According to HSE06 hybrid DFT, the (100) face of Hg₃ZrS₂Cl₆ (No. 14) (top layer SCl, then 3 Hg, from the bulk band edges) has a conduction band minimum below the vacuum level of 3.8 eV.